- wolframite-type WMgO4, gap: HSE06, wavelength: 1000, thickness: 500: r²SCAN with independent particles and HSE06's gap, at 1000 nm n at 1000 nm (for ħω < direct E_g) 2.10, birefringence Δn at 1000 nm for a photon energy below the direct gap 0.102